Computed values

1. BaTiO3 [C2221], Sb substituting for Ti (site 2 of 2), 1 in 6: r²SCAN a 5.758 Å, unit-cell parameter b 9.973 Å, unit-cell edge length c 14.05 Å, average distance from the impurity site to the 6 nearest atoms 1.989 Å, ΔV/V (per-atom volumes) 0.959 %
2. Ba2SrMgO [P4/mmm], K_Ba center, sublattice concentration 1/12: BLYP near-Fermi-level density of states (DOS, window half-width ≈ 0.4 eV) 0.725 states/eV per atom
3. MnAuO3 [P2_1/m], (100) face, d_slab = 8.9 Å: r2SCAN+rVV10 (remark: not the ground state) maximum spin magnetic moment on a single atom 3.771 μB
4. ZrTaC2 [P4/nmm]: PET-MAD-S 1.6 (machine-learned potential) average volume per atom 12.1 Å3/atom